DFT results

formula & symmetry & method & remark & bulk elastic modulus [GPa] \\
\hline
IrRh2Zn & I-4m2 & SevenNet-0 (machine-learned potential) & - & 230 \\
trigonal NbWHfC3 & P3m1, No. 156 & DFT-PBEsol & - & 217 \\
orthorhombic Sc2AuAl3 & Pmm2, No. 25 & DFT-PBEsol & - & 98 \\
tetragonal SrAgO2 & P4/mmm, No. 123 & BEEF-vdW & - & 86 \\
Rh2AlB2 & I4/mmm & MACE-MPA-0 (machine-learned potential) & - & 228 \\
tetragonal HfRh6Ga & P4/mmm, No. 123 & PET-OMat-S (machine-learned potential) & - & 207 \\
rhombohedral ScAuTe2 & R-3m, No. 166 & SevenNet-0 (machine-learned potential) & - & 38 \\
rhombohedral Sr2CuO2Cl & R-3m, No. 166 & DFT-PBEsol & - & 56 \\
orthorhombic NbTaW & Imma, No. 74 & MACE-MPA-0 (machine-learned potential) & - & 220 \\
orthorhombic MgIrZn & Imma, No. 74 & DFT-PBEsol & - & 142 \\
cubic CaLaZn4 & F-43m, No. 216 & DFT-PBEsol & - & 60 \\
tetragonal BaMg4Ga2Si & P4/mmm, No. 123 & hybrid DFT (HSE06) & - & 45 \\
hexagonal MgPdGa & P-6m2, No. 187 & PET-OMat-S (machine-learned potential) & - & 88 \\
tetragonal LaAg4Al2 & I4/mmm, No. 139 & DFT-PBEsol & - & 99 \\
Fe2NiPd & Cmmm & PET-OMat-S (machine-learned potential) & - & 160 \\
hexagonal WMo5C6 & P-6m2, No. 187 & DFT-PBEsol & - & 379 \\
tetragonal KCuCl2 & I-42d, No. 122 & PET-MAD-S 1.6+D3(BJ) (machine-learned potential) & doubtful: it relaxed to a cell whose proportions differ from the given one's by over 8% & 29 \\
orthorhombic HfZr2N & Immm, No. 71 & PET-MAD-S 1.6 (machine-learned potential) & - & 109 \\
trigonal RbSrTlCl6 & P312, No. 149 & DFT-PBEsol & - & 12 \\
cubic AuPbBi & F-43m, No. 216 & PBEsol+SOC & - & 65 \\
rhombohedral Cu3TaSe3Te & R3m, No. 160 & PET-OMAD-S+D3(BJ) (machine-learned potential) & - & 44 \\
SrCoO6I & P312 & BLYP & - & 84 \\
Ga7AlAs7Bi & R3m & PET-MAD-S 1.6+D3(BJ) (machine-learned potential) & - & 62 \\
monoclinic Na2LaInTe4 & P2/m, No. 10 & MACE-MPA-0 (machine-learned potential) & - & 20 \\
Pd3PtNi4Ge2Si2 & I4mm & DFT-PBEsol & - & 203 \\
TaCuGe2 & P4/mmm & PET-OMAD-S (machine-learned potential) & - & 145 \\
cubic CsRbV2N4 & F-43m, No. 216 & SevenNet-0 (machine-learned potential) & - & 105 \\
hexagonal Hf4AgZnN2 & P-6m2, No. 187 & PET-MAD-S 1.6 (machine-learned potential) & - & 138 \\
monoclinic Zr3ScAg4Ga4 & C2/m, No. 12 & DFT-PBEsol & - & 113 \\
Al4As3Bi & P-43m & PET-OMAD-S (machine-learned potential) & - & 59 \\
orthorhombic HfGaGe & Imma, No. 74 & DFT-PBEsol & - & 97 \\
tetragonal ordered V2Si0.25Ge0.75 & P422, No. 89 & hybrid DFT (HSE06) & - & 196 \\